Simulation summary

Formula, Theory, Remark, Adatom–surface-atom exchange energy [eV]
a single Co adatom on Cu(100) under 1.5% of biaxial tension, r²SCAN+rVV10, -, -0.211
a single Ru adatom on Mo(110) with Pt in a quarter of its top layer, r²SCAN+rVV10, the added element's arrangement is assumed, -0.386
single Ru adatom on the Ta(110) surface whose outermost layer is one-quarter Bi, r²SCAN+rVV10, "a lower site may have been missed; the adatom is metastable, as it's lower once it enters or rearranges the surface; probably depends on the cell's size; the added element's arrangement is assumed", 0.554